Simulation summary

CdPbSeTe in P3m1; GGA-PBE; lowest optical phonon at the zone centre (negative if imaginary): 20.33 cm⁻¹
ordered Ge<sub>0.25</sub>Si<sub>0.75</sub>C in P3m1, biaxially strained by -0.5% in the (0001) plane; GGA-PBEsol; lowest optical phonon at the zone centre (negative if imaginary): 146.1 cm⁻¹; mean electronic relative permittivity: 7.349
CGeO<sub>8</sub>SiSn in Imm2; SevenNet-l3i5 (machine-learned potential); lowest optical phonon at the zone centre (negative if imaginary): -31.15 cm⁻¹
HfO<sub>8</sub>Ti<sub>2</sub>W in Cmmm; PET-OMat-S (machine-learned potential); lowest optical phonon at the zone centre (negative if imaginary): -289.1 cm⁻¹
LaCuTi2O6 in P4/mmm; LDA; lowest optical phonon at the zone centre (negative if imaginary): -132.1 cm⁻¹
ordered PbS<sub>0.25</sub>Se<sub>0.75</sub> in P4/mmm; GFN1-xTB (tight binding); lowest optical phonon at the zone centre (negative if imaginary): -92.74 cm⁻¹
GeSi3 in P2/m, +2.4% biaxial strain in the (001) plane, other dimensions held; r²SCAN; lowest optical phonon at the zone centre (negative if imaginary): 90.19 cm⁻¹
Al<sub>3</sub>AsSb<sub>2</sub> in I-4m2; GGA-PBEsol; lowest optical phonon at the zone centre (negative if imaginary): 58.75 cm⁻¹
cubic perovskite O<sub>3</sub>SrTi, at a pressure of 4 GPa; GGA-PBEsol (remark: doubtful); lowest optical phonon at the zone centre (negative if imaginary): 56.99 cm⁻¹
Al<sub>2</sub>InP<sub>3</sub> in P3m1, uniaxially strained by +1% along [1-100]; GGA-PBE; lowest optical phonon at the zone centre (negative if imaginary): 64.96 cm⁻¹; mean electronic relative permittivity: 8.957; long-wavelength refractive index (mean over directions): 2.993
Ga<sub>2</sub>Ir in P4/mmm; LDA; lowest optical phonon at the zone centre (negative if imaginary): 102.5 cm⁻¹
AlCuTi<sub>2</sub> in Pmmm; PET-MAD-S 1.6 (machine-learned potential); lowest optical phonon at the zone centre (negative if imaginary): 156.1 cm⁻¹
HfSSe in P-3m1, biaxially strained by -1.5% in the (0001) plane; r2SCAN+rVV10; lowest optical phonon at the zone centre (negative if imaginary): 15.76 cm⁻¹
Heusler AgAuZn<sub>2</sub>; PET-MAD-S 1.6 (machine-learned potential); lowest optical phonon at the zone centre (negative if imaginary): 90.23 cm⁻¹
1T-HfS<sub>2</sub>, shear strain of +2.25% between the [1-100] and [11-20] directions; PET-OMAD-S+D3(BJ) (machine-learned potential); lowest optical phonon at the zone centre (negative if imaginary): 152.8 cm⁻¹
tetragonal BaO<sub>3</sub>Ti in P4mm, biaxially strained by -1.5% in the (100) plane; LDA; lowest optical phonon at the zone centre (negative if imaginary): -162.5 cm⁻¹